Calculated properties

Lu4SiGe3O14 (R-3m) | MACE-MPA-0 (machine-learned potential) | wavenumber of the lowest-lying optical phonon at the Brillouin zone centre (negative if imaginary) -47.09 1/cm
ZrYO₂ (P4/mmm) | MACE-MPA-0 (machine-learned potential) | wavenumber of the lowest-lying optical phonon at the Brillouin zone centre (negative if imaginary) -66.73 1/cm
Au2ZnSiO4 (I-4), on the lattice of Ag2ZnSiO4 | SevenNet-l3i5 (machine-learned potential) | wavenumber of the lowest-lying optical phonon at the Brillouin zone centre (negative if imaginary) -52.52 1/cm
Pd3CuIn2 (P4/mmm) | MACE-MPA-0 (machine-learned potential) | wavenumber of the lowest-lying optical phonon at the Brillouin zone centre (negative if imaginary) 71.27 1/cm
Tl₂CuPS₂ (I4̄m2) | DFT (r2SCAN) (remark: metallic, and in good metals electrons carry most of the heat; the lattice part leaves out scattering by electrons, so may be too high) | wavenumber of the lowest-lying optical phonon at the Brillouin zone centre (negative if imaginary) 31.79 1/cm | κl,avg (300 K) 4.673 W/(m·K) | basal-plane (⊥ c) lattice thermal conductivity at room temperature 5.545 W/(m·K) | mean phonon thermal conductivity κph at room temperature, excluding phonon-isotope scattering 4.691 W/(m·K)
PbCdAg₂S₂Se₂ (Fmm2), sheared by +1.2% between the [100] and [010] axes | MACE-MPA-0 (machine-learned potential) | wavenumber of the lowest-lying optical phonon at the Brillouin zone centre (negative if imaginary) 32.52 1/cm
lithium gallium telluride (P3m1) | r2SCAN+rVV10 | wavenumber of the lowest-lying optical phonon at the Brillouin zone centre (negative if imaginary) -69.26 1/cm
Ni₃VSe₄ (P4̄3m) | PET-OMat-S (machine-learned potential) | wavenumber of the lowest-lying optical phonon at the Brillouin zone centre (negative if imaginary) 80.62 1/cm